First-principles data

At the r²SCAN+rVV10 level, AlMe3 adsorbed on Si(111), with one H on each top Si atom (coverage 0.87 per nm², intact) shows a shortest adsorbate–surface Al–H distance of 2.08 Å.